DFT results

r2SCAN meta-GGA run on BiFe2Sc5 (P4/mmm) finished: elastic shear modulus = 41 GPa, Young's modulus (Y) = 102 GPa
r²SCAN+rVV10 run on potassium zinc fluoride (110) on top of manganese(II) fluoride (100) finished: ideal work of separation (W_sep) = 0.835 J m⁻², closest atomic contact across the interface = 1.90 Å, dipole potential step across the interface = -0.544 eV
HSE06 + SOC run on zinc oxide/Mg0.375Zn0.625O heterojunction, pseudomorphic on ZnO(10−10) finished: CBO (second layer relative to the first layer) = 0.490 eV, calculated band gap Eg of the first layer = 2.47 eV, calculated band gap Eg of the second layer = 3.31 eV
r²SCAN+rVV10 run on P63mc CdBr2(0001) [4H polytype] on Fm-3m ZrO2(111) finished: ideal work of separation (W_sep) = 0.238 J m⁻², closest atomic contact across the interface = 3.20 Å, dipole potential step across the interface = -0.120 eV
HSE06 + SOC run on In0.1875Ga0.8125As0.6875Sb0.3125/In0.1875Al0.8125As0.75Sb0.25 heterojunction, pseudomorphic on InP(001) finished: CBO (second layer relative to the first layer) = 0.646 eV, VBO (first layer relative to the second layer) = 0.416 eV, calculated band gap Eg of the first layer = 0.569 eV, calculated band gap Eg of the second layer = 1.63 eV
r2SCAN meta-GGA run on Ti4GaC5 (P3m1) finished: heat of formation = -0.48 eV per atom
HSE06 hybrid DFT run on ZnMg2SeS2 (Cmc21) finished: min[E_CB2(k) − E_CB1(k)] for k near the CBM (HSE06, up to 5 eV) = 1.10 eV
r2SCAN meta-GGA run on film of lutetium monosilicide on silicon(111) finished: γ_int = 0.972 J m⁻²